Calculated properties

Task: estimate the scalar-relativistic r2SCAN result for an isolated pair of neutral Lu and Hg atoms (lowest electronic state found).
Answer: energy spacing of the two most stable electronic configurations identified at an interatomic distance of 0.45 Å 0.76 eV, energy spacing of the two most stable electronic configurations identified at an interatomic distance of 0.5 Å 0.86 eV, energy spacing of the two most stable electronic configurations identified at an interatomic distance of 0.6 Å 0.54 eV, energy spacing of the two most stable electronic configurations identified at an interatomic distance of 0.7 Å 0.22 eV, energy spacing of the two most stable electronic configurations identified at an interatomic distance of 0.8 Å 0.25 eV and energy spacing of the two most stable electronic configurations identified at an interatomic distance of 0.9 Å 0.12 eV